First-principles data

| Compound | Space group | Functional | Strongest Raman line [cm-1] | Strongest Raman line percent of area | Strongest Raman line efficiency [×10⁻⁹ per cm per sr] | Total Raman efficiency [×10⁻⁹ per cm per sr] | Mean electronic permittivity | experimental value |
|---|---|---|---|---|---|---|---|---|
| SnP2O6F2 | P-3 | r²SCAN+rVV10 and r²SCAN | 345 | 63 | 130 | 200 | 2.44 | - |
| beryllium oxide | P63/m | r2SCAN | 467 | 33 | 6.4 | 20 | 2.64 | BeO (P63mc): electronic permittivity 2.9 (square of refractive index) |
| YAgSe2 | P212121 | r2SCAN | 157 | 16 | 440 | 2700 | 7.61 | - |
| Ba5P4 | Cmce | r²SCAN+rVV10 and r²SCAN | 70 | 44 | 3400 | 7700 | 8.30 | - |
| BaAsF5 | Pbcm | r2SCAN | 571 | 24 | 37 | 150 | 2.39 | - |
| HfBaGe2O7 | C2 | r2SCAN | 872 | 17 | 61 | 350 | 3.48 | - |
| AlGaZnTeSe3 | P1 | r²SCAN+rVV10 and r²SCAN | 134 | 47 | 2700 | 5600 | 6.73 | - |
| Sr2CN2Cl2 | C2/m | r2SCAN | 283 | 33 | 85 | 250 | 2.95 | - |